First-principles data

| Compound | Space group | Case | Functional | Result |
|---|---|---|---|---|
| pentamolybdenum trisilicide (Mo5Si3) | I4/mcm | W5Si3-type crystal, [100] tensile test, cell otherwise free to relax | r2SCAN | length of the most stretched Mo–Si bond at 0% tensile strain 2.590 Å; length of the most stretched Mo–Si bond at 1% tensile strain 2.606 Å; length of the most stretched Mo–Si bond at 2.5% tensile strain 2.631 Å; length of the most stretched Mo–Si bond at 5% tensile strain 2.676 Å; length of the most stretched Mo–Si bond at 7.5% tensile strain 2.728 Å; length of the most stretched Mo–Si bond at 10% tensile strain 2.786 Å |
| (112)[1-10] symmetric tilt grain boundary in C11b MoSi2 | - | uniaxial strain normal to the GB at 0 K (transverse lattice clamped), 42-site supercell, 4.5 Å minimum lateral extent, 14 Å between boundaries, 450 eV cutoff, strain measured from the clean bicrystal | r2SCAN | distance between the Mo-Si neighbours that the load stretches most (at the highest stress) 3.25 Å; radius of the largest void, to the nearest nucleus, at the highest stress 2.5 Å; maximum transverse slip between neighbouring atoms at the ideal strength point 0.2 Å |